Within r2SCAN, tetragonal SrPt₂GeAl (I-4m2, no. 119) is found to have a heat of formation of -0.92 eV per atom.
monoclinic Cd₂Hg₃ZnS₆ (Cm, no. 8) was studied in PBEsol (remark: doubtful: the gap is so narrow that the bands may be inverted), where its average electron effective mass equals 0.04 mₑ.
Within PET-MAD-S 1.6 (machine-learned potential), In2GaTe3 (P-3m1) is found to have a volume of 28.6 Å³/atom.
Within PBEsol, tetragonal Rh₂CoAl₃ (P4/mmm, no. 123) is found to have a heat of formation of -0.93 eV per atom.
KInS2 (I-4m2) was studied in LDA, where its heat of formation equals -1.10 eV per atom.
Within r²SCAN+D4, tetragonal AlB₂P₂As (I-4m2, no. 119) is found to have a volume of 14.9 Å³/atom.
tetragonal AuInSn (P4₂/mmc, no. 131) was studied in HISS, where its volume equals 24.1 Å³/atom.
orthorhombic ZrTi₂Co₆Sn₃ (Immm, no. 71) was studied in r2SCAN, where its density equals 8.622 g/cm^3, its mean nearest-neighbor separation equals 2.616 Å, its unit-cell parameter a equals 4.331 Å, its lattice constant b equals 6.136 Å, its lattice parameter c equals 13.00 Å and its mean bond length at the Zr site for 8-fold coordination equals 2.699 Å.
Within r²SCAN+rVV10, monoclinic KRbI₂O₆ (Pm, no. 6) is found to have a calculated lowest direct bandgap of 2.783 eV.
Within PBEsol, tetragonal CaMgScAg₃ (I4/mmm, no. 139) is found to have a polycrystalline longitudinal sound velocity of 3.663 km s⁻¹, a polycrystalline shear wave velocity of 1.462 km s⁻¹ and a θD from the mean sound velocity of 180.3 K.
Within PET-MAD-S 1.6 (machine-learned potential), BeZn2CdTe4 (Pm) is found to have a wavenumber of the lowest-lying optical phonon at the Brillouin zone centre (negative if imaginary) of 44.28 cm^-1.
Experimentally, ZnSiO3 (amorphous) has a refractive index of 1.65 (at 589 nm). Within PBEsol, monoclinic ZnSiO₃ (zinc metasilicate) (C2/m, no. 12) is found to have a wavenumber of the lowest-lying optical phonon at the Brillouin zone centre (negative if imaginary) of 108.6 cm^-1, a mean electronic dielectric constant ε∞ of 3.775, an isotropic average of the lattice thermal conductivity tensor at 300 K of 10.55 W/(m·K), a mean κ_lat of the monoisotopic crystal at T = 300 K of 10.72 W/(m·K) and a static refractive index n(0) averaged over directions of 1.943.
Within PBEsol+DMFT, orthorhombic Mn₂Fe₂HfZrSi₄ (C222, no. 21) ([010], [001] shear strain component = +5.4%) is found to have a largest lasting magnetic moment of any d shell in the paramagnetic regime of 2.504 μB and a maximum short-time (τ = 0) d-shell moment of 2.904 μB.
Within HSE06, MgTiCuPt (F-43m) is found to have a calculated bandgap energy of 0.00 eV.
Within HSE06, NbPd4 (I4/m) is found to have a compression modulus of 202 GPa.
tetragonal TiWSi (P4/nmm, no. 129) was studied in r2SCAN, where its heat of formation equals -0.43 eV per atom.
Within HSE06, tetragonal BaRhGa₃ (I4mm, no. 107) (remark: doubtful: it includes the strain energy of another functional's geometry) is found to have a heat of formation of -0.57 eV per atom.
monoclinic Ag₂PbBr₄ (C2/m, no. 12) (biaxially strained by -0.75% in the (010) plane) was studied in RS-DDH, where its calculated bandgap energy equals 4.06 eV.
In the lab, BeS (F-43m) at ambient pressure shows a band gap of 5.5 eV. wurtzite beryllium sulphide (at p = 1.5 GPa) was studied in HSE06, where its calculated bandgap energy equals 4.61 eV.
Li2AuH5 (I4mm) was studied in PET-OMat-S (machine-learned potential), where its wavenumber of the lowest-lying optical phonon at the Brillouin zone centre (negative if imaginary) equals -123.5 cm^-1.
Within HSE06, C3GeSi10 (R3m) is found to have a calculated bandgap energy of 0.00 eV.
Within PET-OMAD-S (machine-learned potential), cubic MgNbRuIr (F-43m, no. 216) is found to have a modulus of rigidity (Hill average) of 106.6 GPa, a modulus of elasticity (Hill average) of 273.6 GPa, a second-order elastic constant C11 of 331.8 GPa, a second-order elastic constant C12 of 149.7 GPa, a second-order elastic constant C44 of 118.5 GPa and a VRH Poisson's ratio of 0.283.
Within r2SCAN, KBaSb (P63/mmc) is found to have a volume of 39.4 Å³/atom.
tetragonal LaAgMg₃In₂ (P-4m2, no. 115) was studied in PET-OMAD-S (machine-learned potential), where its polycrystalline shear wave velocity equals 2.305 km s⁻¹ and its θD from the mean sound velocity equals 263.0 K.